crystal; case; method; remark; elastic stiffness C11 [GPa]; elastic stiffness C22 [GPa]; elastic stiffness C33 [GPa]; elastic stiffness C23 [GPa]; elastic stiffness C13 [GPa]; elastic stiffness C12 [GPa]
polar orthorhombic (Pca21) HfO2 with Ba on 6.25% of the cation sites and Nb on 12.5% of the cation sites; stress-free, one quasi-random Hf26Nb4Ba2O64 cell, single domain, axis 1 the long one and 3 along the polarization as counted from fluorite; HSE06 hybrid DFT; not checked against measurements; 240; 339; 319; 98; 51; 84